{"formula": "Si: silicon with 1 P added and 3 Si removed, in charge state +1, structure e8015f", "xc": "DFT (r2SCAN)", "energy relative to the starting structure [eV]": -0.69}
{"formula": "HfO2: monoclinic HfO2 with 1 F, 3 O and 1 Si added, and 1 Hf removed, in charge state −1, structure 4cc782", "xc": "PBEsol", "energy relative to the starting structure [eV]": 0.58}
{"formula": "Al2O3: the α-Al2O3(0001) surface with 2 Cl and 2 H added, structure 08b7dd", "xc": "DFT (r2SCAN)", "energy relative to the starting structure [eV]": 0.01}